When polar orthorhombic (Pca21) HfO₂ with 75% Zr on the cation sites, the dopants filling adjacent cation planes in turn, normal to the a axis (stress-free, Zr24Hf8O64 cell, uniform polarization reversal with the polar and spacer layers swapping roles) is calculated with DFT-PBEsol (remark: not checked against measurements; another path to the same state is lower), the switching barrier is 102.5 meV per formula unit. We ran r2SCAN+rVV10 on polar orthorhombic (Pca21) ZrO2 with Y on 3.12% of the cation sites and Ta on 3.12% of the cation sites (stress-free, one quasi-random Zr30YTaO64 cell, uniform polarization reversal with the polar and spacer layers swapping roles) (remark: not checked against measurements; the band's highest image may be no saddle; another path to the same state is lower) and found that its switching barrier is 102.3 meV per formula unit. When polar orthorhombic (Pca21) Hf0.5Zr0.5O2 with Y on 3.12% of the cation sites, Ga on 3.12% of the cation sites and compensating vacancies on 1.56% of the O sites (stress-free, one quasi-random Hf15Zr15YGaO63 cell, lowest unconstrained path found for polarization reversal in 32 formula units) is calculated with DFT-PBEsol (remark: not checked against measurements), the switching barrier is 32.4 meV per formula unit. We ran DFT (r2SCAN) on wurtzite AlN with Zn on 4.17% of the cation sites and Zr on 4.17% of the cation sites (stress-free, one quasi-random Al44Zn2Zr2N48 cell, uniform polarization reversal through the layered hexagonal structure) (remark: not checked against measurements) and found that its switching barrier is 217.8 meV per formula unit, its energy of the reversed state relative to the start, with the dopants left in place is 2.8 meV per formula unit and its spontaneous polarization (half the charge switched along c) is 130.9 μC/cm². We ran r2SCAN+rVV10 on o-Hf₀.₅Zr₀.₅O₂ (Pca2₁, polar) ((111) film at +2% biaxial strain, one quasi-random Hf16Zr16O64 cell, uniform polarization reversal with the polar and spacer layers swapping roles) (remark: not checked against measurements; another path to the same state is lower) and found that its switching barrier is 71.7 meV per formula unit. We ran DFT (LDA) on Si-doped polar orthorhombic HfO₂ (Pca2₁) with Si on 6.25% of cation sites ((001) film at 0% biaxial strain, one quasi-random Hf30Si2O64 cell, uniform polarization reversal with oxygen crossing the cation planes, through Pbcm) (remark: not checked against measurements) and found that its switching barrier is 186.7 meV per formula unit, its energy of the reversed state relative to the start, with the dopants left in place is 0.4 meV per formula unit and its spontaneous polarization (half the charge switched along c) is 79.4 μC/cm². When wurtzite-structure GaN containing 33.3 at.% magnesium and 16.7 at.% tantalum relative to total cations (stress-free, one quasi-random Ga24Mg16Ta8N48 cell, uniform polarization reversal through the layered hexagonal structure) is calculated with HSE06 on r2SCAN+rVV10 geometries (remark: not checked against measurements), the switching barrier is 120.1 meV per formula unit. We ran r2SCAN+rVV10 on polar orthorhombic (space group No. 29) ZrO₂ co-substituted with Al (3.12% of cation sites) and Y (3.12% of cation sites) plus compensating O-site vacancies (1.56% of O sites) (stress-free, one quasi-random Zr30AlYO63 cell, uniform polarization reversal with the polar and spacer layers swapping roles) (remark: not checked against measurements) and found that its switching barrier is 26.5 meV per formula unit, its energy of the reversed state relative to the start, with the dopants left in place is 21.6 meV per formula unit and its spontaneous polarization (half the charge switched along c) is 44.3 μC/cm². We ran DFT (r2SCAN) on Ca,O-codoped wurtzite Al₀.₆₇Sc₀.₃₃N with 2.08% of the cation sites occupied by Ca and 2.08% of the anion sites by O (stress-free, one quasi-random Al31Sc16CaN47O cell, uniform polarization reversal through the layered hexagonal structure) (remark: not checked against measurements) and found that its switching barrier is 93.9 meV per formula unit, its energy of the reversed state relative to the start, with the dopants left in place is 6.4 meV per formula unit and its spontaneous polarization (half the charge switched along c) is 108.0 μC/cm². We ran DFT-PBEsol on wurtzite Al₀.₇₅Sc₀.₂₅N doped with 2.08% Gd on the cation sites (stress-free, one quasi-random Al35Sc12GdN48 cell, uniform polarization reversal through the layered hexagonal structure) (remark: not checked against measurements) and found that its switching barrier is 93.8 meV per formula unit and its energy of the reversed state relative to the start, with the dopants left in place is 8.2 meV per formula unit. When Y-doped polar orthorhombic ZrO₂ (Pca2₁) with Y on 6.25% of cation sites and charge-compensating vacancies on 1.56% of O sites ((111) film at 0% biaxial strain, one quasi-random Zr30Y2O63 cell, uniform polarization reversal with the polar and spacer layers swapping roles) is calculated with r2SCAN+rVV10 (remark: not checked against measurements), the switching barrier is 32.9 meV per formula unit, the energy of the reversed state relative to the start, with the dopants left in place is 16.0 meV per formula unit, the spontaneous polarization (half the charge switched along c) is 47.6 μC/cm² and the spontaneous polarization (normal to the film) is 27.7 μC/cm². When polar orthorhombic (Pca21) ZrO2 with Ge on 6.25% of the cation sites ((001) film at +2% biaxial strain, one quasi-random Zr30Ge2O64 cell, uniform polarization reversal through the tetragonal structure) is calculated with DFT-PBEsol (remark: not checked against measurements), the switching barrier is 10.9 meV per formula unit, the energy of the reversed state relative to the start, with the dopants left in place is 8.3 meV per formula unit and the spontaneous polarization (half the charge switched along c) is 36.6 μC/cm².